1. C<sub>20</sub>H<sub>12</sub>Cl<sub>4</sub>N<sub>2</sub> [P2<sub>1</sub>/c, No. 14]: r2SCAN+rVV10 shifted to the HSE06 gap refractive index at long wavelengths 1.93, electronic permittivity 3.73, refractive index at 589 nm 2.08, birefringence at long wavelengths 0.581, birefringence at 589 nm 0.825, onset of direct absorption at 1 per μm 3.01 eV
2. CuMn2(PO4)3 [P-1]: r2SCAN+U electron density of states mass 4.9 m_e, effective density of conduction states at 300 K 2.7e+20 per cm³, distance to the next conduction band of its spin 0.60 eV, distance to the conduction bottom of the other spin 1.88 eV, hole mass 29 m_e, hole density of states mass 9.7 m_e
3. Cs2CdSnTe4 [I-42m]: r2SCAN+rVV10 gap slope with pressure -97.4 meV/GPa, calculated gap slope with log volume 1.82 eV, calculated least direct gap slope with log volume 0.43 eV, hydrostatic bulk modulus 18.7 GPa
4. IrAgFr<sub>2</sub>F<sub>6</sub> [Fm-3m, No. 225]: r²SCAN mean Bader charge (Fr) 0.95 e, mean Bader charge (Ag) 0.84 e, mean Bader charge (Ir) 1.67 e, mean Bader charge (F) -0.73 e